Calculated properties

Compound, Case, Method, Remark, Average length of the bonds undergoing the stretching vibration [Å]
α-cristobalite SiO2(101) with 4.9 single silanols per nm², "band of the Si-C stretch of CH2 bonded to C and Si (mixed with the symmetric Si-O stretch of O bonded to two Si; skeletal bend at Si bonded to C, two Cl and O; one mode per cell) at the reacting site after the step O-H* + Si(nPr)Cl3 → O-Si(nPr)Cl2* + HCl, 1.6 nm² cell", GGA-PBEsol, the product may have lower forms, 1.846